Simulation summary

crystal; space group; case; theory; result
GeSi3O8; Cmmm, No. 65; under uniaxial strain of -2.25% in the [010] direction, other dimensions fixed; GGA-PBE; "mean distance to the nearest neighbour 1.788 Å; shortest distance from Si to its first shell of neighbours 1.778 Å; longest distance from Si to its first shell of neighbours 1.822 Å"
CeC3O6H3; R3m, No. 160; biaxially strained by +2% in the (0001) plane; GGA-PBEsol; strain normal to the (0001) plane -1.715 %
Cu2InGaO4; P2/m, No. 10; -; LDA; bulk modulus 163 GPa
HfTa3Nb2N6; P3m1, No. 156; -; LDA; density of states within about 0.4 eV of the Fermi level 0.389 states/eV per atom